Computed values

PBE gives La2TiScO6 (No. 123) an average DOS within approximately ±0.2 eV of the Fermi level of 0.511 states/eV per atom.
RPBE predicts that zeta′-Au5Sn (+1% uniaxial strain along [11-20]) has an average DOS within approximately ±0.2 eV of the Fermi level of 0.281 states/eV per atom.
r2SCAN predicts that ordered PdGe0.25Si0.75 (No. 6) has an average DOS within approximately ±0.2 eV of the Fermi level of 0.239 states/eV per atom.
PBEsol predicts that SnSi2Ge3 (No. 156) (-0.5% uniaxial strain along [1-100]) has an average DOS within approximately ±0.2 eV of the Fermi level of 0.024 states/eV per atom, an elastic strain energy of 0.209 meV/atom and a tension-positive uniaxial stress of -0.535 GPa.
PBEsol predicts that InAlBi2 (R3m) (remark: doubtful) has an average DOS within approximately ±0.2 eV of the Fermi level of 0.051 states/eV per atom.
PBEsol gives CoIrAl2 (No. 51) an average DOS within approximately ±0.2 eV of the Fermi level of 0.426 states/eV per atom.
PBE predicts that Ti4C3N (No. 221) (on the lattice of Zr4C3N) has an average DOS within approximately ±0.2 eV of the Fermi level of 0.293 states/eV per atom.
PBE predicts that Ag3CdNiSe4 (No. 215) (+1% uniaxial strain along [001]) has an average DOS within approximately ±0.2 eV of the Fermi level of 0.705 states/eV per atom, a near-E_F spin polarization of 6.29 %, a highest spin moment of any atom of 0.672 μ_B, an elastic strain energy of 0.116 meV/atom and a tension-positive uniaxial stress of 0.161 GPa.
SCAN gives Mn2GaAlSn2 (P4mm) an average DOS within approximately ±0.2 eV of the Fermi level of 0.502 states/eV per atom, a near-E_F spin polarization of -35.25 % and a highest spin moment of any atom of 3.474 μ_B.
vdW-DF-cx predicts that LiYAgP2 (No. 47) (+2% uniaxial strain along [010]) has an average DOS within approximately ±0.2 eV of the Fermi level of 0.414 states/eV per atom, an elastic strain energy of 1.802 meV/atom and a tension-positive uniaxial stress of 2.140 GPa.
r2SCAN gives BaTaS3 (No. 194) an average DOS within approximately ±0.2 eV of the Fermi level of 0.268 states/eV per atom, a G_VRH of 12.30 GPa, a Hill Young's modulus E_H of 34.32 GPa, an elastic stiffness coefficient c11 of 87.76 GPa, an elastic stiffness coefficient c12 of 35.63 GPa and an elastic stiffness coefficient c13 of 22.12 GPa.
r2SCAN predicts that Zr2Ni (No. 140) has an average DOS within approximately ±0.2 eV of the Fermi level of 0.911 states/eV per atom.